Ni(CH₂CHCH)(ads) on NiAl(110) with Al/Ni termination by rev-vdW-DF2 -> d_min(Ni_ads-Ni_surf) 2.33 Å, nearest-neighbour Ni_ads–Al_surf distance 2.37 Å, nearest-neighbour C_ads–Al_surf distance 1.98 Å, nearest-neighbour C_ads–Ni_surf distance 2.04 Å, longest C-H bond length in the adsorbate 1.14 Å, longest Ni-C bond length in the adsorbate 2.12 Å